Computed values

DFT-r2SCAN predicts that zinc(II) oxide (#186) (wurtzite structure, in hydrostatic tension) has an engineering volume strain ε_V at a direction-averaged linear strain of 0.8% of 2.4 %, an engineering volume strain ε_V at a direction-averaged linear strain of 2% of 6.1 %, an engineering volume strain ε_V at a direction-averaged linear strain of 4% of 12.5 %, an engineering volume strain ε_V at a direction-averaged linear strain of 6% of 19.1 %, an engineering volume strain ε_V at a direction-averaged linear strain of 8% of 26.0 % and an engineering volume strain ε_V at a direction-averaged linear strain of 10% of 33.1 %.